Computed values

1. low-density amorphous InGaZnO4 (5.53 g/cm³), O atom (bonded to 1 In, 1 Ga and 1 Zn; 2.48 Å from the defect) at an O vacancy holding one H (charge -1; as H on metal; the missing O was bonded to 1 In, 1 Ga and 2 Zn; nearest metals Ga at 1.9 Å, Zn at 2.0 Å, In at 2.2 Å, Zn at 2.7 Å and Ga at 3.5 Å): r²SCAN (remark: not checked against measurements; a learned potential made the glass; it may ionize in a larger cell; metals trap two of the electrons, and in HSE06 such forms are almost never as stable as charge +1; without the cell's charged background, about 0.2 eV higher per unit of positive charge; with the core hole its sign may differ) initial-state contribution to the O 1s binding energy shift from the average over O atoms in the defect-free film -0.04 eV, initial-state oxygen 1s core-electron binding energy minus that of the same atom without the defect 0.33 eV